Simulation summary

- Li1 P1 Si1 Zr1 (P4/nmm), (100) face, 7.1 Å slab: LDA computed band gap 0.0 eV
- Te5 Zr1 (Cmcm), ultrathin sheet, 1 ML: vdW-DF-cx electron work function 4.5 eV
- GaAlN2 (P3m1), (11-20) surface, 9.4 Å film: HSE06@PBE computed band gap 3.6 eV
- Ba2 O6 Sn1 Ti1 (P4mm): PBE density ρ 6.330 g/cm^3, mean nearest-neighbor separation 2.158 Å, Ti–neighbour distance averaged over the 3 closest atoms 1.935 Å, Sn–neighbour distance averaged over the 3 closest atoms 2.100 Å
- Li2ScBiS4 (C2/m): PBE E_f -1.3 eV per atom
- Mo1 Nb1 S4 (C2/m), ultrathin sheet, 2L: vdW-DF-C09 electron work function 6.1 eV
- N6 Sc5 Y1 (C2/m), neutral Sc vacancy (V_{Sc}) (site 1 of 3), 24 atoms per supercell: PBEsol (remark: doubtful) total magnetization of the cell 0.005 Bohr magnetons, maximum local spin moment 0.001 Bohr magnetons
- In1 Se1 (Pnnm), (010) face, 16.6 Å slab: MS2 (remark: doubtful: it includes the strain energy of another functional's geometry) γ_surf 0.7 J/m²
- Cd3 Mg1 O4 (P4̄3m): MACE-MPA-0 (machine-learned potential) cell volume per atom 16 A^3/atom
- C1 Si1 (Pmma), (100) face, 9.0 Å slab: PBEsol+D3 E_vac − E_CBM 4.2 eV; vs measured: C1 Si1 (4H, P63mc): electron affinity = 3.7 eV (approximate)
- Si4 Ta1 Ti1 (Amm2), (010) face, 5.3 Å slab: r2SCAN+SOC electron work function 4.7 eV
- α-quartz SiO₂, (0001) face, 11.0 Å slab: r2SCAN+rVV10 (remark: doubtful: it includes the strain energy of another functional's geometry) γ_surf 2.6 J/m²; vs measured: SiO2 (quartz, P3121): mean surface energy = 0.78 J/m² (powder)
- Fe1 Ga2 S4, ultrathin sheet: vdW-DF-cx electronic density of states near the Fermi level (within about 0.4 eV) 0.571 states/eV per atom, spin polarisation of the electronic states near the Fermi level -49.93 %, maximum local spin moment 3.128 Bohr magnetons
- TiNiSi-type MnCoSi, (010) face, 5.4 Å slab: LDA (remark: doubtful: it includes the strain energy of another functional's geometry) γ_surf 3.1 J/m²
- TiW (Cmmm), (010) surface, 6.8 Å film: PBE electron work function 4.7 eV
- Cs3 K3 Se4 Zn1 (P6₃mc): PET-OMat-S (machine-learned potential) c44 6.75 GPa, highest Γ-point phonon frequency of the simulation cell 161.7 cm⁻¹, enthalpy of mixing ΔH_mix from the P63mc end members K₆ZnSe₄ and Cs₆ZnSe₄ 16.71 meV atom⁻¹, Poisson's ratio (Voigt–Reuss–Hill average) 0.311, v_L (polycrystal) 2.626 km s⁻¹, transverse acoustic velocity v_T in polycrystalline form 1.374 km s⁻¹
- As1 B1 In2 P2 (I4̄m2), neutral As-on-B antisite (As_{B}), 30-atom simulation cell, with respect to the elemental phases: r²SCAN ΔE_f -0.9 eV
- Ga2 Te3 (R3̄m), (112̄0) face, 4.1 Å slab: RPBE E_vac − E_CBM 3.8 eV
- GeSiCSn (R3m), neutral Ge-on-Si antisite, under -2% of biaxial strain in the (0001) plane (on the ordered crystal's own axes), 28-atom cell: PBE average outward displacement of the defect's nearest neighbors 0.057 Å, displacement d_max of the most displaced host atom 0.065 Å
- In3P2As (P3m1), (11-20) surface, 10.5 Å film: PBEsol γ_surf 0.6 J/m²
- Co1 Ni3 O4 (Cmmm), substitutional Ga on the Co site (Ga_{Co}), substituted fraction x = 1/4: PBE (remark: doubtful) ΔE_sub -2.4 eV
- C2 Co1 Fe1 O6 (R3̄), substitutional Cr on the Co site (Cr_{Co}), substituted fraction x = 1/4: LDA (remark: doubtful) electronic density of states near the Fermi level (within about 0.4 eV) 0.644 states/eV per atom, spin polarisation of the electronic states near the Fermi level -91.42 %
- Cd2 Hf1 O6 Sn1 (R3): MACE-MPA-0 (machine-learned potential) c44 74.41 GPa, highest Γ-point phonon frequency of the simulation cell 703.6 cm⁻¹
- Cd1 O8 Ti3 Zn1 (R3m): HSE06 computed band gap 3.6 eV
- Al1 C2 In3 O2 (P3m1): HSE06 computed band gap 0.0 eV
- Mo3 S4 Se2, ultrathin sheet: r2SCAN+D3(BJ) (remark: doubtful) E_vac − E_CBM 4.0 eV
- ferroelectric LiNbO₃ (R3c), (112̄0) face, 10.3 Å slab: PBEsol mean nearest-neighbor separation 1.878 Å, geometric slab thickness excluding atomic radii 9.627 Å, minimum interatomic distance 1.767 Å
- Pt1 Ru1 (C2/m): r²SCAN (remark: doubtful: it includes the strain energy of another functional's geometry) E_f 0.1 eV per atom
- Al4 As1 P2 Sb1 (R3m), (112̄0) face, 10.1 Å slab: LDA VBM depth below vacuum 5.2 eV
- C2 N5 Ti7 (C2/m): PBEsol electronic density of states near the Fermi level (within about 0.4 eV) 0.346 states/eV per atom
- Ga1 In5 Pt3 (I4̄m2): PBE cell volume per atom 22 A^3/atom
- Ta (Im-3m): PBEsol cell parameter a 3.283 Å, density ρ 16.99 g/cm^3, mean nearest-neighbor separation 2.843 Å, minimum interatomic distance 2.843 Å; vs measured: a = 3.303 Å (body-centered cubic, 293 K), density = 16.6 g/cm³ (cubic)